Simulation summary

| crystal | symmetry | case | method | density of electronic states g(E) within roughly 0.2 eV on either side of the Fermi level [states/eV per atom] | E(ε) − E(0) [meV atom⁻¹] | σ (uniaxial, tension positive) [GPa] |
|---|---|---|---|---|---|---|
| TaWSe4 | P-6m2 | +1% uniaxial strain along [11-20] | PBE+D3(BJ) | 0.431 | 0.948 | 1.577 |